| Compound | Space group | Functional | Lowest zone-center optical phonon frequency (negative if imaginary) [cm^-1] |
|---|---|---|---|
| orthorhombic MgCdCu4O6 | Pmm2 | PBEsol | 75.89 |